Simulation summary

MACE-MPA-0 (machine-learned potential) predicts that TiTe3 in P4/mmm has a second-order elastic constant C44 of 3.93 GPa and a ν_H of 0.382.

GFN1-xTB (tight binding) gives ordered Si0.5Ge0.5 in P3m1 a second-order elastic constant C44 of 31.34 GPa, a ν_H of 0.286, a Vickers hardness (empirical model) of 5.741 GPa, a speed of sound (longitudinal, polycrystalline) of 5.928 km/s, a polycrystalline transverse sound velocity of 3.245 km/s and a Debye temperature derived from elastic moduli of 377.9 K.

MACE-MPA-0 (machine-learned potential) gives CsMoSeO6 in P312 a second-order elastic constant C44 of 6.31 GPa, a ν_H of 0.329, a speed of sound (longitudinal, polycrystalline) of 3.730 km/s, a polycrystalline transverse sound velocity of 1.885 km/s and a Debye temperature derived from elastic moduli of 240.2 K.

PET-OMat-S (machine-learned potential) gives CrIr4Rh2Pd in P-4m2 a second-order elastic constant C44 of 187.7 GPa, a ν_H of 0.254, a speed of sound (longitudinal, polycrystalline) of 5.406 km/s, a polycrystalline transverse sound velocity of 3.103 km/s and a Debye temperature derived from elastic moduli of 424.8 K.

PET-OMat-S (machine-learned potential) gives ordered Pd2CuIn0.5Ga0.5 in I4/mmm a second-order elastic constant C44 of 69.36 GPa, a ν_H of 0.336, a speed of sound (longitudinal, polycrystalline) of 4.534 km/s, a polycrystalline transverse sound velocity of 2.253 km/s and a Debye temperature derived from elastic moduli of 305.3 K.

PET-MAD-S 1.6+D3(BJ) (machine-learned potential) predicts that Cd2Hg4S3Se3 in P3m1 has a second-order elastic constant C44 of 11.41 GPa, a ν_H of 0.383, a speed of sound (longitudinal, polycrystalline) of 3.203 km/s, a polycrystalline transverse sound velocity of 1.397 km/s and a Debye temperature derived from elastic moduli of 156.2 K.

MACE-MPA-0 (machine-learned potential) gives ScFe2Ga4 in I4/mmm a second-order elastic constant C44 of 44.39 GPa, a ν_H of 0.267, a speed of sound (longitudinal, polycrystalline) of 5.099 km/s, a polycrystalline transverse sound velocity of 2.876 km/s and a Debye temperature derived from elastic moduli of 388.7 K.

MACE-MPA-0 (machine-learned potential) gives HgFeRh4Al2 in P4/mmm a second-order elastic constant C44 of 91.28 GPa, a ν_H of 0.347, a speed of sound (longitudinal, polycrystalline) of 5.176 km/s, a polycrystalline transverse sound velocity of 2.504 km/s and a Debye temperature derived from elastic moduli of 342.1 K.